* amorphous Ga2O3, Ga atom (neighbours O at 1.84, 1.86, 1.87 and 1.87 Å; nearest metal Ga at 2.89 Å; 6.69 Å from the defect) at an O vacancy holding one H (charge 0; as H on metal; the missing O was bonded to 3 Ga; nearest metals Ga at 2.0 Å, Ga at 2.1 Å, Ga at 2.1 Å, Ga at 3.0 Å and Ga at 3.2 Å): HSE06 on r2SCAN geometries (remark: not checked against measurements; a learned potential made the glass; this method's Ga and In couplings were 30 to 70% too small in two measured radicals; the isotropic part lacks core polarization; this form is never the stable one in HSE06) isotropic hyperfine parameter for ⁶⁹Ga 58.7 MHz, ⁶⁹Ga principal HFCC (smallest in magnitude) 56.3 MHz, ⁶⁹Ga HFC tensor principal value of intermediate magnitude 56.5 MHz, ⁶⁹Ga hyperfine coupling A_zz (largest-magnitude principal value) 63.2 MHz